tin oxide SnO (Pca2₁, orthorhombic) by WC -> direction-averaged hole mass m_h (harmonic mean) 0.883 m₀
AsNS₂F₆ (C2/m, monoclinic), under 8 GPa by HSE06+D3 (remark: doubtful: two programs disagree under rev-vdW-DF2) -> minimum distance from As to its nearest neighbors 1.731 Å, longest As–X distance (X = first-shell neighbor) 1.731 Å
Ga₄Zn₂Ir₈MgLi (I4/mmm, tetragonal) by r2SCAN -> E_form -0.43 eV per atom
AuGaTeSe (P4mm) by SevenNet-l3i5 (machine-learned potential) -> lowest zone-centre optic mode frequency (negative when imaginary) -65.43 cm^-1
Ru3PtNiAl5 (P4mm), +4.5% shear strain between [001] and [100] by r2SCAN+SOC -> calculated energy gap 0.00 eV
Ag₃Ca₃SbP₂ (P-6, hexagonal), same cell size and shape as Ca₃Ag₃AsP₂ by PBEsol (remark: without LO-TO splitting) -> top zone-centre optical mode 271 cm^-1
TiWSi₂C₄ (P3m1, trigonal), P3m1 ordering, 10% unlike pairs by r2SCAN -> E_form -0.05 eV per atom
C5H5BO4 (P21/c), -2.4% biaxial strain in the (001) plane by rVV10 -> average electron effective mass 4.49 m₀